At the PBEsol level, H(i)⁰ in In5AlAs3Sb3 (Pm, #6) (24-atom cell, from the pure elements) shows a formation energy of 1.04 eV.
According to OFR2, AlB2-type BaGa2 has a computed band gap of 0.00 eV.
According to BEEF-vdW, P(Se) in MoCu3Se4 (P-43m, #215) (1 in 16) has a density of states within about 0.4 eV of the Fermi level of 0.654 states/eV per atom.
According to LDA, an atomically thin sheet of ZrNiBi (Cmcm, #63) (1 layer) has a density of states within about 0.2 eV of the Fermi level of 0.590 states/eV per atom.
According to r2SCAN+D4, In substituting for Zn in Mg2ZnS3 (Cc) (1 in 6) has a net spin moment of the cell of 1 μB and a largest spin moment on one atom of 0.232 μB.
According to PBEsol, Sn(Sb) in Fr3K2AgSb2 (R-3m, #166) (1 in 8) has a computed widest gap near the Fermi level of 0.286 eV and a computed gap between filled and empty levels of 0.000 eV.
According to PBEsol+DMFT, Nb(Al) in NiAs-type AlAs (1 in 36) has a largest lasting moment of a d shell in the paramagnet of 0.359 μB and a largest instantaneous moment of a d shell of 1.752 μB.
At the HISS level, the (11-20) GaAl3N2P2 surface (P3m1, #156) (7.0 Å film) shows a computed band gap of 2.79 eV.
According to PET-OMat-S (machine-learned potential), Pd(Cd) in wurtzite CdSe (P63mc, #186) (1 in 18) has a substitution energy of 2.08 eV.
At the HSE06 level, a (100) slab of Fe2Pd3Ni (about 12 Å thick ({112} on the underlying tetragonal axes)) shows a density of states within about 0.2 eV of the Fermi level of 0.311 states/eV per atom, a spin polarisation near the Fermi level of -44.30 % and a largest spin moment on one atom of 3.614 μB.
According to PBEsol, V(Ni)⁰ in RuNi4 (I4/m, #87) (30-atom cell) has a density of states within about 0.4 eV of the Fermi level of 1.601 states/eV per atom.
At the r²SCAN level, As(Al) in YAP (YAlO3) (1 in 8) shows a computed widest gap near the Fermi level of 4.035 eV and a computed gap between filled and empty levels of 4.035 eV.